First-principles data

When palladium monosilicide (No. 221) is calculated with LDA, the ΔH_f is -0.34 eV per atom. As measured, PdSi (Pnma) has a formation enthalpy of -57.7 kJ/mol (298 K).

We ran PBE on Mo4ZrN5 (No. 71) and found that its mass per unit volume is 8.535 g/cm³, its average nearest-neighbor distance ⟨d_NN⟩ is 2.142 Å, its lattice parameter a is 2.997 Å, its b is 4.295 Å and its average distance from the Mo site to its 6 nearest neighbors is 2.223 Å.